First-principles data

Task: estimate the ωB97X-D3(BJ) result for gaseous CdI2 (name: cadmium diiodide).
Answer: Hirshfeld charge on Cd 0.48 e and Hirshfeld atomic charge of each I -0.24 e

Task: estimate the ωB97X-D3(BJ) result for gaseous CdCl (name: cadmium monochloride).
Answer: Hirshfeld charge on Cd 0.38 e, Hirshfeld charge on Cl -0.38 e, Hirshfeld N_α − N_β for the Cd atom 0.84 and Hirshfeld N_α − N_β for the Cl atom 0.16

Q: What does ωB97X-D3(BJ) give for gaseous CdH⁻ (singlet, anion of: cadmium monohydride)?
A: The Hirshfeld charge on Cd is -0.60 e and the Hirshfeld charge on H is -0.40 e.